{"compound": "Ru₂CdO₆", "space_group": "P3̄1m, No. 162", "method": "HSE06 hybrid DFT", "computed band gap [eV]": 1.86}
{"compound": "TaBa₂TlO₆", "space_group": "I4/m, No. 87", "method": "r2SCAN meta-GGA", "computed band gap [eV]": 2.78}
{"compound": "CaCoN3", "space_group": "C2/m", "method": "HSE06 hybrid DFT", "computed band gap [eV]": 1.61}
{"compound": "Ta₃LiO₈", "space_group": "C2/c, No. 15", "method": "HSE06 hybrid DFT", "computed band gap [eV]": 4.98}
{"compound": "Al₃CrSc₃Si₂", "space_group": "P6̄2m, No. 189", "method": "r2SCAN meta-GGA", "computed band gap [eV]": 0.00}
{"compound": "Sn₄Cu₄YLa", "space_group": "P4mm, No. 99", "method": "r2SCAN meta-GGA", "computed band gap [eV]": 0.00}
{"compound": "Na2Mg2IO6", "space_group": "C2/m", "method": "HSE06 hybrid DFT", "computed band gap [eV]": 0.73}
{"compound": "Cs2PaI5F", "space_group": "I4mm", "method": "HSE06 hybrid DFT", "computed band gap [eV]": 3.22}
{"compound": "ThKF₅", "space_group": "C2/c, No. 15", "method": "HSE06 hybrid DFT", "computed band gap [eV]": 9.22}
{"compound": "PtNi₃Tl₂S₆", "space_group": "P3̄m1, No. 164", "method": "HSE06 hybrid DFT", "computed band gap [eV]": 1.57}
{"compound": "IrSc₂YO₈", "space_group": "Cmmm, No. 65", "method": "HSE06 hybrid DFT", "computed band gap [eV]": 0.78}
{"compound": "ScSI", "space_group": "Pmmn, No. 59", "method": "HSE06 hybrid DFT", "computed band gap [eV]": 2.64}
{"compound": "V2Cu3Sb4", "space_group": "P63/mmc", "method": "r2SCAN meta-GGA", "computed band gap [eV]": 0.00}
{"compound": "ScMnRh2", "space_group": "P4/mmm", "method": "r2SCAN meta-GGA", "computed band gap [eV]": 0.00}
{"compound": "Pt₆ZrSc₅", "space_group": "Immm, No. 71", "method": "r2SCAN meta-GGA", "computed band gap [eV]": 0.00}
{"compound": "CuCsO₂", "space_group": "Cmcm, No. 63", "method": "HSE06 hybrid DFT", "computed band gap [eV]": 3.02}